Simulation summary

Zn₂SeTe (No. 156) / DFT-PBEsol / second-order elastic constant C13 32.20 GPa / second-order elastic constant C33 110.0 GPa / second-order elastic constant C44 20.86 GPa / ν_VRH 0.304 / longitudinal wave velocity of the polycrystalline aggregate 4.008 km/s / transverse acoustic velocity vT in polycrystalline form 2.127 km/s